Computed values

- SnO2 (P42/mnm) doped on the Sn site at an atomic ratio Ta/(Ta + Sn) = 2.08% (5.7×10²⁰ cm⁻³), periodic charge-neutral doping, pristine r2SCAN lattice constants: DFT (r2SCAN) (remark: not checked against measurements) mean normal strain (εxx + εyy + εzz)/3 on freeing the cell 0.108 %, stress-free strain along c 0.105 %, relative change in lattice parameter perpendicular to c at zero stress 0.110 %, dopant lattice expansion coefficient β = (Δa/a)/N 1.88 Å³, theoretical bandgap variation arising from impurity-induced lattice strain alone -0.038 eV